First-principles data

NiLiMg2 (P4/mmm, No. 123), lattice fixed to that of Mg2PdNi by TPSS → DOS within ~0.2 eV of E_F 0.467 states/eV per atom, highest spin moment of any atom 0.000 Bohr magnetons
TlLi3 (Fm-3m, No. 225), -0.5% isotropic strain within the (111) plane by r²SCAN (remark: without LO-TO splitting) → highest phonon wavenumber at q = 0 (without LO–TO splitting) 353 cm^-1
Al3PAsSb (Imm2, No. 44) by r²SCAN → ΔH_f -0.49 eV atom⁻¹
AlNiO3 (R-3, No. 148) by LDA (remark: doubtful: it includes the strain energy of another functional's geometry) → ΔH_f -2.10 eV atom⁻¹